DFT results

| Formula | Symmetry | Case | experimental value | Method | Remark | Result |
|---|---|---|---|---|---|---|
| WMoS3Se | Cm | -3% biaxial strain in the (100) plane | - | GFN1-xTB (tight binding) | - | harmonic average of the effective mass of holes over crystal directions 1.701 m0 |
| ordered Sb2Se1.5Te1.5 | Pm | - | - | GLLB-SC | - | harmonic average of the effective mass of holes over crystal directions 0.616 m0 |
| Sn7MgO8 | R3m | - | - | rSCAN | - | harmonic average of the effective mass of holes over crystal directions 1.839 m0 |
| ordered Rb0.5Na0.5LiO | Pmn2_1 | uniaxially strained by +1.2% along [001] | - | DFT-PBEsol | - | harmonic average of the effective mass of holes over crystal directions 1.815 m0; ΔE vs. the undeformed cell 0.042 meV atom⁻¹; axial stress under uniaxial loading (tensile positive) 0.321 GPa |
| Si | C2/m | uniaxially strained by +3.6% along [100] | unstrained Si (Fd-3m): hole mass 0.49 m_e (300 K) | DFT-PBE | - | harmonic average of the effective mass of holes over crystal directions 0.248 m0; ΔE vs. the undeformed cell 10.07 meV atom⁻¹; axial stress under uniaxial loading (tensile positive) 4.260 GPa |
| C2HfSi | P3m1 | -0.5% (11-20) biaxial strain | - | optB88-vdW | doubtful | harmonic average of the effective mass of holes over crystal directions 0.857 m0 |
| GaGeO7ScSi | P1 | - | - | optB88-vdW | - | harmonic average of the effective mass of holes over crystal directions 3.019 m0 |
| S3Sb2 | - | atomically thin sheet | - | PBE+D4 | - | harmonic average of the effective mass of holes over crystal directions 2.794 m0 |
| Cr2O4Zn | I4_1/amd | - | - | DFT-PBEsol | - | harmonic average of the effective mass of holes over crystal directions 2.307 m0; shear modulus (VRH average) 64.65 GPa; Young's modulus (Voigt–Reuss–Hill average) 174.7 GPa; largest atomic spin magnetic moment 2.288 μB; VRH Poisson's ratio 0.351 |
| CuAlI3Br | Cm | at 0.5 GPa | - | PBE+D3(BJ) | - | harmonic average of the effective mass of holes over crystal directions 0.849 m0 |
| CaO6Sc2Zr | R32 | - | - | vdW-DF-cx | - | harmonic average of the effective mass of holes over crystal directions 0.814 m0 |
| S2Se | C2 | at a pressure of 4 GPa | - | r2SCAN+D3(BJ) | doubtful | harmonic average of the effective mass of holes over crystal directions 0.420 m0 |
| Ca4PdO6 | R-3c | -3.6% biaxial strain in the (0001) plane | - | DFT-PBE | - | harmonic average of the effective mass of holes over crystal directions 1.882 m0; ΔE vs. the undeformed cell 22.88 meV atom⁻¹; ⟨σ∥⟩ (tension positive) -8.038 GPa |
| vacancy-ordered double perovskite Cs2PdCl6 | Fm-3m | - | - | DFT-PBE | doubtful | harmonic average of the effective mass of holes over crystal directions 2.494 m0 |
| Cl6SnZn | R-3 | - | - | DFT-PBE | doubtful | harmonic average of the effective mass of holes over crystal directions 1.083 m0 |
| ClCu3S3Te | R3m | +4.5% shear, axes [1-100] and [11-20] | - | WC | - | harmonic average of the effective mass of holes over crystal directions 0.815 m0 |
| MgB2ZrO6 | R-3 | -0.75% biaxial strain in the (0001) plane | - | GLLB-SC | - | harmonic average of the effective mass of holes over crystal directions 2.305 m0 |
| O2Zr | Pca2_1 | -3% (001) biaxial strain | - | WC | doubtful | harmonic average of the effective mass of holes over crystal directions 1.566 m0 |
| AlGaHfMoO8 | Cm | - | - | vdW-DF-C09 | doubtful | harmonic average of the effective mass of holes over crystal directions 5.990 m0 |
| ordered CaZr0.5Hf0.5O3 | Fm-3m | constrained to the Sr2ZrHfO6 lattice | - | PBE+rVV10L | - | harmonic average of the effective mass of holes over crystal directions 1.292 m0 |
| BeBrCl | Ima2 | +2% axial strain along [001] at fixed cross-section | - | PBE+D3(BJ) | doubtful | harmonic average of the effective mass of holes over crystal directions 3.235 m0 |
| ordered CdTe0.5Se0.5 | P-4m2 | -3.6% (110) biaxial strain | - | mBJ | - | harmonic average of the effective mass of holes over crystal directions 0.345 m0 |
| BiO8Sc2Ta | I-4 | constrained to the Sc2TaNbO8 lattice | - | DFT-r2SCAN | - | harmonic average of the effective mass of holes over crystal directions 1.818 m0 |
| GeN2Zn | P2_1/c | uniaxially strained by -1% along [100] | - | DFT (LDA) | - | harmonic average of the effective mass of holes over crystal directions 1.349 m0; ΔE vs. the undeformed cell 0.723 meV atom⁻¹; axial stress under uniaxial loading (tensile positive) -1.990 GPa |
| rock-salt AgCl | - | +1.5% axial strain along [110] at fixed cross-section | - | PBEsol+D3 | doubtful | harmonic average of the effective mass of holes over crystal directions 0.625 m0 |
| ordered Zr0.25Ti0.75O2 | P-4m2 | (110) biaxial strain, ε∥ = -3.6%, ε⊥ = 0 | - | rev-vdW-DF2 | doubtful | harmonic average of the effective mass of holes over crystal directions 1.970 m0 |
| Se | P3121 | - | hole mass 1.4 m_e (trigonal, density-of-states) | PBEsol+D3 | - | harmonic average of the effective mass of holes over crystal directions 0.217 m0 |
| AlGaIn4S3Se3 | Cm | at a pressure of 1.5 GPa | - | DFT-r2SCAN | - | harmonic average of the effective mass of holes over crystal directions 0.354 m0 |
| MgSnAl4O8 | C2/m | - | - | DFT-PBEsol | doubtful | harmonic average of the effective mass of holes over crystal directions 1.298 m0 |
| ordered AlAs0.75Sb0.25 | Cm | - | - | DFT-PBEsol | - | harmonic average of the effective mass of holes over crystal directions 0.254 m0; shear modulus (VRH average) 34.87 GPa; Young's modulus (Voigt–Reuss–Hill average) 89.00 GPa; VRH Poisson's ratio 0.276; Vickers hardness (empirical model) 5.265 GPa |
| AlB3N4 | Amm2 | at a pressure of 2 GPa | - | GFN1-xTB (tight binding) | doubtful | harmonic average of the effective mass of holes over crystal directions 1.399 m0 |
| ordered In0.75Ga0.25S | - | atomically thin sheet, in-plane strain: +0.5%, biaxial | - | PBE+D3 | doubtful | harmonic average of the effective mass of holes over crystal directions 7.274 m0 |